## GaSr₂SbO₆ (I4/m)
MPB, on r2SCAN with the gap of HSE06 results
shortest wavelength at which a waveguide's dispersion is anomalous: 649 nm

## orthorhombic Sr2Si (Pnma)
MPB, on r2SCAN with the gap of HSE06 results
remark: the shortest wavelength that was tried
shortest wavelength at which a waveguide's dispersion is anomalous: 1689 nm

## Li6TaNbTe8 (P-4m2)
MPB, on r2SCAN with the gap of HSE06 results
shortest wavelength at which a waveguide's dispersion is anomalous: 1045 nm

## TiZr₃Ba₄O₁₂ (P4/mmm)
MPB, on r2SCAN with the gap of HSE06 results
shortest wavelength at which a waveguide's dispersion is anomalous: 625 nm

## Bi₂Sr₃Ba₃N₂ (P6₃/mmc)
MPB, on r2SCAN+rVV10 with the gap of HSE06 results
shortest wavelength at which a waveguide's dispersion is anomalous: 1164 nm

## gamma-TeO2 (P212121)
MPB, on r2SCAN with the gap of HSE06 results
shortest wavelength at which a waveguide's dispersion is anomalous: 713 nm

## BaTe3O7 (P21/c)
MPB, on r2SCAN with the gap of HSE06 results
shortest wavelength at which a waveguide's dispersion is anomalous: 687 nm

## Nb₂LiO₅ (P1)
MPB, on r2SCAN with the gap of HSE06 results
shortest wavelength at which a waveguide's dispersion is anomalous: 1035 nm

## Ta₂Sr₃O₈ (C2/c)
MPB, on r2SCAN with the gap of HSE06 results
shortest wavelength at which a waveguide's dispersion is anomalous: 613 nm

## BeHgTe₂ (I4̄2d)
MPB, on r2SCAN+rVV10 with the gap of HSE06 results
shortest wavelength at which a waveguide's dispersion is anomalous: 827 nm

## Sr4ZrTi3O12 (I4mm), gap: own
MPB, on r2SCAN with the gap of HSE06 results
shortest wavelength at which a waveguide's dispersion is anomalous: 669 nm

## La4Ga6O15 (Ima2)
MPB, on r2SCAN with the gap of HSE06 results
shortest wavelength at which a waveguide's dispersion is anomalous: 589 nm